Computed values

Formula & Space group & System & Method & Remark & Result \\
\hline
SiH$_2$OH adsorbed on the Si-terminated Mo$_3$Si(110) surface & - & - & rev-vdW-DF2 & this method missed its lab check & formation energy E$_f$ with respect to gaseous H$_2$O, SiH$_4$ and H$_2$ -1.92 eV \\
bare (001) face of tetragonal-phase SrTiO$_3$, terminated by a SrO plane & - & etch step CF3I(g) → CF3 (on 1 O and 2 Sr) + I (on 2 Sr) (CF3I breaking its C-I bond), periodic surface cell, 1.21 nm² in area & r2SCAN+rVV10 & not checked against measurements & intrinsic activation energy (relative to the adsorbed reactant) 1.70 eV; transition state energy with respect to the separated reactants 0.75 eV; reverse activation barrier, E$_a$,rev 4.43 eV \\
hydroxylated bixbyite Y$_2$O$_3$(111) surface bearing 3.1 bridging OH/nm², after 1.0 OH/nm² were substituted by Cl & - & reaction OH(surface) + 1/2 Cl2(g) → Cl(surface) + 1/2 O2(g) + 1/2 H2(g), periodic surface cell, 1.94 nm² in area & rev-vdW-DF2//r2SCAN+rVV10 & not checked against measurements & average reaction energy from zero to this coverage 0.59 eV \\
Al$_3$Sc & Pm$\bar{3}$m, no. 221 & chromium replacing aluminum & optB86b-vdW on r2SCAN geometries & not checked against measurements & E$_{sol}$(Cr), μ_Cr = E$_{bulk}$(Cr), μ_Al = E$_{bulk}$(Al) 1.13 eV \\
gas-phase reaction Sc(vinyl)3 → Sc(vinyl)2 + vinyl & - & - & a collision-limit estimate on PBE0-D3(BJ) & not checked against measurements & log10 of an upper bound on the high-pressure rate constant in s⁻¹ at 200 °C -18.4; log10 of an upper bound on the high-pressure rate constant in s⁻¹ at 300 °C -11.9; log10 of an upper bound on the high-pressure rate constant in s⁻¹ at 400 °C -7.4 \\
polar orthorhombic (space group No. 29) ZrO$_2$ co-substituted with Y (6.25% of cation sites) and Gd (6.25% of cation sites) plus compensating O-site vacancies (3.12% of O sites) & - & stress-free, Zr$_{28}$Y$_2$Gd$_2$O$_{62}$ SQS supercell, one configuration & r2SCAN meta-GGA & not checked against measurements; a more distorted form of the stress-free polar phase is lower & direction-averaged optical permittivity 4.84 \\
pristine (0001) face of the α polymorph of Al$_2$O$_3$ & - & ordered monolayer of the carboxylic acid C13H26O2 (R-COOH → RCOO* + H*, R = dodecyl, H* on a surface anion), grafting density 5.11 molecules/nm², 1 per simulation cell & optB88-vdW on rev-vdW-DF2 geometries & not checked against measurements & ΔE$_{rxn}$ per molecule (vs uncoated surface + gas, negative if favourable) -3.60 eV \\
the gas-phase ligand exchange Nb(CH3)3Cl2 + AlH3 → NbH(CH3)3Cl + AlH2Cl & - & - & collision-limit rate theory on CCSD(T)//ωB97X-D3(BJ) & not checked against measurements; no saddle was found, and the real rate may be far lower & log10 rate constant (upper bound, cm3 molecule-1 s-1, 100 °C, high-P limit) -9.5; log10 rate constant (upper bound, cm3 molecule-1 s-1, 200 °C, high-P limit) -9.4; log10 rate constant (upper bound, cm3 molecule-1 s-1, 300 °C, high-P limit) -9.3; log10 rate constant (upper bound, cm3 molecule-1 s-1, 400 °C, high-P limit) -9.3 \\
free pair of neutral silicon and scandium atoms & - & lowest-energy electronic solution found, interaction potential in units of the bare nucleus–nucleus Coulomb energy & scalar-relativistic r2SCAN & not checked against measurements & screening function χ at an internuclear separation of 1.6 Å 0.00150; screening function χ at an internuclear separation of 1.8 Å 9.68e-05; screening function χ at an internuclear separation of 2 Å -0.000672; screening function χ at an internuclear separation of 2.2 Å -0.00107 \\
gas-phase reaction AuMe(PF3) → AuMe + PF3 & - & - & ωB97M-V//PBE0-D3(BJ) & this method missed its lab check & bond dissociation energy at 298 K (as an enthalpy) 139.3 kJ mol⁻¹; G(products) − G(reactants) at 298 K and 1 bar 94 kJ mol⁻¹; G(products) − G(reactants) at 500 K and 1 bar 62 kJ mol⁻¹; G(products) − G(reactants) at 700 K and 1 bar 30 kJ mol⁻¹ \\
third transition state in the aqueous cleavage of the Si-N bond of Si(NH2)2F-NHSiH3 (a cluster model of silicon nitride) by acetic acid & - & 3 further explicit waters, etchant at 1 mol/L, associative path; at this point: 2 H transfers & B3LYP-D4/C-PCM & - & Si–N distance to the leaving group 1.729 Å; modulus of the imaginary frequency ω$_i$ 129 1/cm \\
amorphous oxide with a metal composition of In:Ga:Zn = 1:3:6 & - & O atom (neighbours Ga at 1.84 Å (which has 4 O), Ga at 1.87 Å (5 O), Zn at 1.92 Å (4 O)), quenched, defect-free, sample ID 4, 1 eV broadening applied, energy calibrant: measured ZnO peak & LAK with a full core hole on r2SCAN geometries & not checked against measurements; a learned potential made the glass & O K-edge σ$_{abs}$ at peak 1 of 2 1.13 Mb; oxygen K-edge photoabsorption cross section at peak 2 of 2 0.36 Mb \\
amorphous In-Zn oxide (In:Zn = 1:1) & - & In atom (bonded to 5 O; 3.94 Å from the defect) at an O vacancy holding two H (charge +2; as one H on metal and a hydroxyl; the missing O was bonded to 4 In; nearest metals In at 2.0 Å, In at 2.1 Å, In at 2.4 Å, In at 2.6 Å and In at 3.5 Å) & HSE06 on r2SCAN geometries & such values missed their lab check, which had only other elements; a learned potential made the glass & ¹¹⁵In nuclear quadrupole coupling constant (C_Q) -411 MHz \\
Rh & Fm-3m & Bi on Rh's site at the intrinsic stacking fault on (111) & RPBE on r2SCAN geometries & not checked against measurements & ΔE$_{seg}$ (site adjacent to the fault plane, nearest position, negative = segregation favored) -0.090 eV \\
gas-phase dissociative electron attachment e⁻ + InMe(NH2)2 → InMe(NH2) + NH2⁻ & - & - & ωB97M-V//ωB97X-D3(BJ) & not checked against measurements & thermochemical threshold at 0 K 2.51 eV \\
ZB InAs & - & barium replacing indium & DD-RSH-CAM & - & d$_{min}$(Ba–As), q = +1 3.02 Å; distance of the Ba atom from the lattice site, charge +1 1.37 Å; d$_{min}$(Ba–As), q = 0 2.97 Å; distance of the Ba atom from the lattice site, charge 0 1.25 Å \\